Computed values

| compound | system | theory | remark | overall reaction energy per removed atom [eV] |
|---|---|---|---|---|
| ZnF2(110) surface | reaction Zn* + 2 F* + SiI4(g) → Zn vacancy + ZnFI(g) + SiFI3(g) at a top Zn atom (originally bonded to 5 F), 1.65 nm² supercell | HSE06-D3(BJ)//r2SCAN+rVV10 | r2SCAN+rVV10 missed its lab check on which materials etch | 2.18 |